Within r²SCAN, tetragonal RhRu2YC (space group P4/mmm, #123) is found to have a n(C 2p) per atom summed over filled states of 3.2 and a band center ε_2p − E_F of occupied C states of -5.55 eV.